Simulation summary

C12H12N2Te2 (space group P-1), at 3 GPa by r2SCAN+D3(BJ) → volume 9.6 Å³ per atom
Fe3CoPdCu (space group P3m1) by LDA → volume 11.4 Å³ per atom
Mo2RuNiSi2 (space group P-4m2) by MACE-MPA-0 (machine-learned potential) → volume 15.5 Å³ per atom
SnBiSe3 (space group R-3), +1.6% biaxial strain in the (0001) plane by vdW-DF2 → volume 34.1 Å³ per atom